near-interface Si dangling bond (back bonds: 2 Si, 1 O) in HfO2 on Si(001), 0.4 Å into the Si from interface 1, the upper (001) face of Si against HfO2, total charge 0, reaction: Si• + HCl → Si-Cl + H | HSE06 (remark: one path at one site in one model; the released atom ends up bonded, not free; an end point may not be fully relaxed; the path dips below its start; not checked against measurements) | energy of the initial state with respect to the neutral dangling bond plus free HCl: 1.09 eV
near-interface Si dangling bond with three C neighbours at nitrided SiO2 on the (0001) and (000-1) faces of 4H-SiC, 0.7 Å into the 4H-SiC from interface 1, the Si face, (0001), of 4H-SiC against nitrided SiO2, total charge 0, reaction: Si• + HCl → Si-Cl + H | r2SCAN (remark: one path at one site in one model; not checked against measurements) | energy of the initial state with respect to the neutral dangling bond plus free HCl: 0.72 eV | transition-state energy relative to the isolated neutral dangling bond and gas-phase HCl: 0.88 eV | energy of the final state with respect to the neutral dangling bond plus free HCl: 0.28 eV | ΔE of reaction, isolated reactants to isolated products: 0.27 eV